Computed values

Within r²SCAN+SOC, alpha-WP2 is found to have a D(E) averaged from about 0.4 eV below to about 0.4 eV above E_F of 0.296 states/eV per atom.
Ni12AlSi3 (P4/mmm) was studied in TASK, where its D(E) averaged from about 0.4 eV below to about 0.4 eV above E_F equals 0.780 states/eV per atom.
BaPtAl6 (P4/mmm) was studied in SCAN, where its D(E) averaged from about 0.4 eV below to about 0.4 eV above E_F equals 0.296 states/eV per atom.
The Zn_Co defect in Sc4IrCo2 (R-3m) (sublattice concentration 1/8) was studied in vdW-DF2, where its D(E) averaged from about 0.4 eV below to about 0.4 eV above E_F equals 0.633 states/eV per atom.
The Y_Sc defect (next to 12 Al, 1 Hf and 3 Sc) in Sc3HfAl8 (R3m) (sublattice concentration 1/12) was studied in HSEsol, where its D(E) averaged from about 0.4 eV below to about 0.4 eV above E_F equals 0.364 states/eV per atom.
LaAu3 (P63/mmc) was studied in optB86b-vdW, where its D(E) averaged from about 0.4 eV below to about 0.4 eV above E_F equals 0.394 states/eV per atom.
The Nb_W defect in WAl5 (P6322) (sublattice concentration 1/6) was studied in LDA, where its D(E) averaged from about 0.4 eV below to about 0.4 eV above E_F equals 0.191 states/eV per atom.
Within TASK, the neutral Ba_Ga defect in Ba2GaAl4Si3 (P-4m2) (40 atoms/cell) is found to have a D(E) averaged from about 0.4 eV below to about 0.4 eV above E_F of 0.367 states/eV per atom.
Ga substituting for Al in AlTaC2 (P3m1) (1 in 9) was studied in r2SCAN, where its D(E) averaged from about 0.4 eV below to about 0.4 eV above E_F equals 0.103 states/eV per atom.
Ra substituting for La in LaCuO3 (R-3c) (25% Ra) was studied in BEEF-vdW, where its D(E) averaged from about 0.4 eV below to about 0.4 eV above E_F equals 0.391 states/eV per atom.
Au8Ag3In2 (Cmmm) was studied in r²SCAN+D4+SOC (remark: doubtful), where its D(E) averaged from about 0.4 eV below to about 0.4 eV above E_F equals 0.303 states/eV per atom.
Within r²SCAN+rVV10, Zr4Ir4SiGe3 (Pm) is found to have a D(E) averaged from about 0.4 eV below to about 0.4 eV above E_F of 0.512 states/eV per atom and a ZrIrGe–ZrIrSi mixing energy (Pnma endmembers as reference) of -2.722 meV atom⁻¹.